Calculated properties

## ZrO₂(1̄11) (monoclinic, fluorinated surface, 18.0 F/nm²), reaction Zr(NMe2)2* + 2 F* → Zr vacancy + ZrF2(NMe2)2(g) at a top Zr atom (originally bonded to already come out onto the surface, 6.4 Å from its site, and has 6 F), in a rebuilt form of the surface, 1.33 nm² cell
HSE06-D3(BJ)//r²SCAN+rVV10 results
remark: not checked against measurements; includes a rearrangement of the surface; the surface has many rebuilt forms, and lower ones may exist; the surface is metastable, as it has a lower form
energy change on desorption of the etch product: 3.05 eV

## GaF3(01-12) at its fivefold site, reaction Ga(hfac)* + 2 F* → Ga vacancy + GaF2(hfac)(g) at a top Ga atom (originally bonded to 5 F), 2.01 nm² cell
HSE06-D3(BJ)//r²SCAN+rVV10 results
remark: not checked against measurements
energy change on desorption of the etch product: 4.11 eV

## ZnF2(110), reaction Zn(acac)2* → Zn vacancy + Zn(acac)2(g) at a top Zn atom (originally bonded to 5 F), 1.65 nm² cell
HSE06-D3(BJ)//r²SCAN+rVV10 results
remark: not checked against measurements; a state may be metastable; crowded by its periodic images
energy change on desorption of the etch product: 2.35 eV

## bare amorphous Al2O3, reaction AlCl3(NH3)2* + 3 H* (on O) → Al vacancy holding 3 H + AlCl3(NH3)2(g) at a top Al atom (originally bonded to 3 O), 1.11 nm² cell
ωB97M-V//r²SCAN+rVV10 results
remark: not checked against measurements; one patch of a glass that a learned potential made
energy change on desorption of the etch product: 2.55 eV

## HfO₂(1̄11) (monoclinic, fluorinated surface, 18.3 F/nm²), reaction Hf(dmae)* + 3 F* → Hf vacancy + HfF3(dmae)(g) (dmae = 2-dimethylaminoethoxide) at a top Hf atom (originally bonded to already come out onto the surface, 6.3 Å from its site, and has 6 F), in a rebuilt form of the surface, 1.31 nm² cell
RPBE//r²SCAN+rVV10 results
remark: not checked against measurements; the surface has many rebuilt forms, and lower ones may exist; the surface is metastable, as it has a lower form
energy change on desorption of the etch product: -0.16 eV

## CoCl₂(101̄4) facet, reaction Co(TMEDA)* + 2 Cl* → Co vacancy + CoCl2(TMEDA)(g) (TMEDA = tetramethylethylenediamine) at a top Co atom (originally bonded to 5 Cl), 1.49 nm² cell
r²SCAN+rVV10 results
remark: not checked against measurements
energy change on desorption of the etch product: 2.13 eV

## CaF₂(111) facet, reaction Ca* + 2 F* → Ca vacancy + CaF2(g) at a top Ca atom (originally bonded to 7 F), 1.52 nm² cell
ωB97M-V//r²SCAN+rVV10 results
remark: not checked against measurements
energy change on desorption of the etch product: 6.66 eV

## α-AlF₃(011̄2) with a single AlF₃ ad-unit, reaction Al(TMEDA)* + 3 F* → AlF3(TMEDA)(g) (TMEDA = tetramethylethylenediamine) at the added Al atom (originally bonded to 5 F), 1.92 nm² cell
r²SCAN+rVV10 results
remark: not checked against measurements
energy change on desorption of the etch product: 3.98 eV

## fluorinated wurtzite ZnO (101̄0) surface with an F coverage of 11.9 nm⁻², reaction Zn(NMe2)2* → Zn vacancy + Zn(NMe2)2(g) at a top Zn atom (originally bonded to 4 F and 1 O), 1.34 nm² cell
r²SCAN+rVV10 results
remark: not checked against measurements; the last uptake includes an O atom's return to its site; the surface is metastable, as it has a lower form
energy change on desorption of the etch product: 3.59 eV

## HfF₄(100) + 1 HfF₄ unit, reaction Hf(HCOO)* + 3 F* → HfF3(HCOO)(g) at the added Hf atom (originally bonded to 6 F), 1.52 nm² cell
HSE06-D3(BJ)//r²SCAN+rVV10 results
remark: not checked against measurements
energy change on desorption of the etch product: 2.37 eV

## LaF3(0001), reaction La(dmae)* + 2 F* → La vacancy + LaF2(dmae)(g) (dmae = 2-dimethylaminoethoxide) at a top La atom (originally bonded to 9 F), 1.33 nm² cell
r²SCAN+rVV10 results
remark: not checked against measurements
energy change on desorption of the etch product: 6.53 eV

## fluorinated (111) facet of bixbyite In₂O₃ carrying 3.4 F per square nanometre, reaction InCl3* → In vacancy + InCl3(g) at a top In atom (originally bonded to 3 O and 3 F), 1.78 nm² cell
rev-vdW-DF2//r²SCAN+rVV10 results
remark: not checked against measurements; a state may be metastable
energy change on desorption of the etch product: 4.73 eV

## HfF₄(100) facet, reaction Hf(CH3)2* + 2 F* → Hf vacancy + HfF2(CH3)2(g) at a top Hf atom (originally bonded to 6 F), 1.52 nm² cell
r²SCAN+rVV10 results
remark: not checked against measurements
energy change on desorption of the etch product: 3.37 eV

## NiCl₂(101̄4) facet, reaction Ni(PMe3)* + 2 Cl* → Ni vacancy + NiCl2(PMe3)(g) at a top Ni atom (originally bonded to 5 Cl), 1.44 nm² cell
HSE06-D3(BJ)//r²SCAN+rVV10 results
remark: not checked against measurements; a structure isn't fully relaxed; another spin state is close in energy
energy change on desorption of the etch product: 3.48 eV

## ZnCl₂(100) (δ polymorph), reaction Zn(OCH3)2* → Zn vacancy + Zn(OCH3)2(g) at a top Zn atom (originally bonded to 4 Cl), 1.82 nm² cell
ωB97M-V//r²SCAN+rVV10 results
remark: not checked against measurements
energy change on desorption of the etch product: 3.56 eV

## β-ZrF4(-111), reaction Zr(acac)* + 3 F* → Zr vacancy + ZrF3(acac)(g) at a top Zr atom (originally bonded to 6 F), 1.80 nm² cell
ωB97M-V//r²SCAN+rVV10 results
remark: not checked against measurements
energy change on desorption of the etch product: 2.92 eV